DFT results

GaAlSb2 (P2/m)
functional: GGA-PBEsol
volume: 29.4 Å³ per atom

HfVO4 (P-4m2)
functional: GGA-PBE
volume: 10.4 Å³ per atom